* SiO2 on Si(001) (model 2), Si atom (bonded to 2 O at 1.59 to 1.61 Å, 1 Cl at 2.10 Å and 1 Si at 2.38 Å; bonded to the added Cl; 0.6 Å into the Si from the interface) at a regular Si-Si bond with added H and Cl (charge 0; 1.0 Å into the Si from the interface) in a stack: HSE06 ΔSCF (remark: atoms' shifts narrowly missed their lab check; one small model of the interface; the frozen core made Si's shifts 12% too large in test molecules) core-level Si 2p binding-energy shift (relative to the mean line inside the Si without the defect) 2.71 eV
* a-TiO2 with a surface OH coverage of 4.1 per nm², reaction O-H* + Ru(tmm)(CO)3 → O-Ru(CO)3(tmm·H)* (Ru(tmm)(CO)3 = tricarbonyl(trimethylenemethane)ruthenium) at a full inhibitor layer of acetylacetone (enol) (bound by Hacac + OH* → C5H7O2* + H2O; 2.0 per nm²), less one molecule per cell,, cell footprint 1.46 nm², gas pressure set to 10 Pa: transition-state theory on ωB97M-V//r2SCAN+rVV10 (remark: not checked against measurements; one patch of a glass that a learned potential made; the product can fall back, so it assumes a further step that takes 1 s; with estimated vibrations) log10 of the net rate per site in s⁻¹, ignoring competing reactions (150 °C) -7.2, log10 of the net rate per site in s⁻¹, ignoring competing reactions (250 °C) -8.5, log10 of the net rate per site in s⁻¹, ignoring competing reactions (350 °C) -9.3
* α-quartz SiO2, complex formed by a substitutional B impurity at the Si site and interstitial Cu, charge +1, C1 symmetry, local vibrational mode: the highest of 3: DFT-r2SCAN (remark: its lab check passed, but had no case like this; may lie within the host's longitudinal optical band) isotope shift of the harmonic wavenumber (¹⁰B in place of ¹¹B at the defect's B) 25.8 cm-1, isotope shift of the harmonic wavenumber (¹⁸O in place of ¹⁶O at an O 1.39 Å from the defect's B) -12.1 cm-1
* a shorted capacitor of polar (Pca21) Hf0.5Zr0.5O2 (001) between Mo(110) electrodes, 8 cation planes thick, ordered alloy, bcc Mo strained to fit the film, abrupt single-domain model, polarization counted from cubic fluorite, with La in place of all the outermost cations and 1/2 O removed for each outermost cation at its top interface, polarized away from the top interface: RPBE on r2SCAN+rVV10 geometries (remark: not checked against measurements) shift of the top interface's electron barrier from the stoichiometric interface's 0.60 eV
* an isolated pair of neutral V and Zr atoms, lowest electronic state found, classical scattering by the repulsive part of the potential, V striking Zr at rest, by laboratory energy: scalar-relativistic r2SCAN (remark: not checked against measurements) nuclear stopping cross section (at 156 eV) 267 eV Å², nuclear stopping cross section (at 468 eV) 513 eV Å², nuclear stopping cross section (at 1558 eV) 945 eV Å², nuclear stopping cross section (at 4675 eV) 1420 eV Å²
* Hf2PbC (P63/mmc): r2SCAN+SOC + Boltzmann transport (remark: the same calculation in r2SCAN missed its lab check) phonon-limited resistivity at 673 K (along a) 33.4 μΩ cm, phonon-limited resistivity at 673 K (along c) 216 μΩ cm, phonon-limited resistivity at 673 K (averaged over directions) 46.6 μΩ cm
* isolated slab with 8 metal-atom layers built from bulk ferroelectric Pca21 HfO2 in the (101) orientation, P ∥ c, 1 HCl(ads) per face, 36 Å² cell: LDA on r2SCAN+rVV10 geometries (remark: not checked against measurements; includes the effect of the field from its faces' net charge; it may have no barrier to the lower form; only metastable) excess energy per surface area (mean of both faces, relative to the crystal and free HCl at 0 K) 0.927 J/m², energy relative to the bulk monoclinic (P21/c) phase and free HCl at 0 K 311.8 meV per cation, energy change from the bare film (per HCl taken up, negative if favorable) -2.906 eV
* cubic RuAl (Pm-3m, No. 221), (111) surface plane, 15.5 Å thick slab, stepped cleavage, 4.22 × 7.30 Å surface cell, Al atom 0.54 Å below the topmost atom: DFT-r2SCAN (remark: r2SCAN probably overstates the clean faces' magnetism) Bader charge 1.60 e, shortest Al-Ru distance 2.465 Å, atomic magnetic moment 0.02 μB
* amorphous InGaZnO4, O atom (bonded to 1 In, 1 Ga and 1 Zn; 3.94 Å from the defect) at an O vacancy holding two H (charge 0; as two H on metals; the missing O was bonded to 2 In and 1 Ga; nearest metals In at 2.0 Å, Ga at 2.0 Å, In at 2.9 Å, Ga at 3.6 Å and Ga at 3.9 Å): DFT-r2SCAN (remark: such values missed their lab check; a learned potential made the glass; includes a lasting rearrangement of the glass) quadrupole coupling C_Q of ¹⁷O 4.66 MHz, field-gradient asymmetry η 0.58
* gas-phase ion-pair formation e⁻ + Si2H5(NiPr2) → SiH3SiH2N(CH(CH3)2)CHCH3⁺ + CH3⁻ + e⁻, parent molecule: (diisopropylamino)disilane: r2SCAN-D4//ωB97X-D3(BJ) (remark: not checked against measurements) thermochemical threshold energy at 0 K 8.35 eV
* gaseous MoBr2(CO)4, name: dibromotetracarbonylmolybdenum: ωB97M-V without VV10//ωB97X-D3(BJ) (remark: not checked against measurements) mean static electronic polarizability 22.5 Å³
* amorphous gallium-zinc oxide (1:1 Ga:Zn), Ga atom (neighbours O at 1.77, 1.80 and 1.81 Å; nearest metal Zn at 2.93 Å; 2.48 Å from the defect) at an O vacancy (charge +2; the missing O was bonded to 1 Ga and 3 Zn; nearest metals Ga at 2.5 Å, Zn at 2.6 Å, Zn at 2.7 Å, Zn at 2.8 Å and Ga at 3.6 Å): DFT-r2SCAN (remark: such values missed their lab check; a learned potential made the glass; includes a lasting rearrangement of the glass) quadrupole coupling C_Q of ⁷¹Ga 59.2 MHz, field-gradient asymmetry η 0.19
* amorphous In-Ga-Zn oxide (In:Ga:Zn = 1:1:2), Zn atom (neighbours O at 2.05, 2.06, 2.07, 2.10 and 2.31 Å; nearest metal Zn at 2.82 Å), defect-free, quenched sample 5: r2SCAN ΔSCF (remark: not checked against measurements; a learned potential made the glass) core-level Zn 2p binding-energy shift (relative to its element's mean in the defect-free film) 0.40 eV
* H-loss channel forming HCOF⁻ in DEA to gaseous CH2FO, parent molecule: fluoromethoxy radical: ωB97M-V//ωB97X-D3(BJ) (remark: not checked against measurements) thermochemical threshold energy at 0 K 1.07 eV
* overall reaction WCl5(g) + (9/2) SiH3CH3(g) = WSi2(s) + (5/2) SiCl2(g) + (27/4) H2(g) + (9/2) CH3(g): r2SCAN+rVV10//rev-vdW-DF2 (remark: this method missed its lab check, putting depositions too far uphill) electronic reaction energy 9.01 eV, reaction free energy with each gas at 1 bar (200 °C) 3.14 eV, reaction free energy with each gas at 1 bar (300 °C) 2.10 eV, reaction free energy with each gas at 1 bar (400 °C) 1.04 eV
* gaseous Ir(NMe2)3, name: tris(dimethylamido)iridium: ωB97M-V//ωB97X-D3(BJ) (remark: not checked against measurements) vertical ionization energy 6.74 eV, adiabatic ionization energy 6.72 eV, adiabatic electron affinity 0.06 eV, anion vertical detachment energy 1.04 eV